First-principles data

Task: estimate the GGA-PBEsol result for tetragonal Mn<sub>2</sub>FeOsSi<sub>8</sub> in I4/mmm.
Answer: polycrystalline transverse sound velocity 4.466 km/s and Θ<sub>D</sub> (elastic) 626.0 K